C₄H₉NO₂ (space group No. 15) was studied in r²SCAN+rVV10 shifted to the HSE06 gap, where its n_∞ equals 1.56, its electronic part of the relative permittivity (ε_el) equals 2.43, its n at 589 nm equals 1.57, its double refraction at long wavelengths equals 0.046, its optical birefringence at 589 nm equals 0.049 and its constringence equals 68.
Within r²SCAN+rVV10 shifted to the HSE06 gap, SnGeCl4 (space group C2/m) is found to have a n_∞ of 2.17, an electronic part of the relative permittivity (ε_el) of 4.71, a n at 589 nm of 2.27, a double refraction at long wavelengths of 0.112, an optical birefringence at 589 nm of 0.120 and a constringence of 17.
Within r²SCAN+rVV10 shifted to the HSE06 gap, Li₂AgBiBr₆ (space group No. 5) is found to have a n_∞ of 2.16, an electronic part of the relative permittivity (ε_el) of 4.66, a n at 589 nm of 2.27, a double refraction at long wavelengths of 0.091, an optical birefringence at 589 nm of 0.126 and a constringence of 13.
SrZnOTe (space group Cmc21) was studied in r²SCAN shifted to the HSE06 gap, where its n_∞ equals 2.29, its electronic part of the relative permittivity (ε_el) equals 5.24, its n at 589 nm equals 2.43, its double refraction at long wavelengths equals 0.159, its optical birefringence at 589 nm equals 0.202 and its constringence equals 12.